Computed values

AlMn2WB4 (space group Pmmm); PBEsol+DMFT; largest lasting magnetic moment of any d shell in the paramagnetic regime: 1.013 Bohr magnetons; maximum short-time (τ = 0) d-shell moment: 2.099 Bohr magnetons; quasiparticle mass renormalization: 2.526
CrSCl (space group Pmmn), +0.5% biaxial strain in the (001) plane; rev-vdW-DF2; maximum atom-resolved spin moment: 2.889 Bohr magnetons; magnetocrystalline anisotropy energy E_MCA (positive favors an easy axis): -0.006 meV per atom; magnetocrystalline anisotropy energy density (positive for an easy axis): -0.049 MJ/m³; mL (most magnetic element): -0.022 Bohr magnetons; strain-induced change in total energy: 0.370 meV per atom; half-trace of the in-plane stress tensor (compression negative): 0.736 GPa
In7Te10 (space group R32); CAM-B3LYP; calculated Eg^dir: 4.345 eV
In3Sc4N7 (space group I4/mmm), -0.5% biaxial strain in the (001) plane; DFT-r2SCAN; a-axis lattice constant: 3.219 angstrom; cell parameter along the c axis: 32.26 angstrom; calculated density: 6.184 g cm⁻³; mean nearest-neighbour distance: 2.241 angstrom; minimum distance from Sc to its nearest neighbors: 2.215 angstrom; largest Sc–ligand distance in the first coordination shell: 2.311 angstrom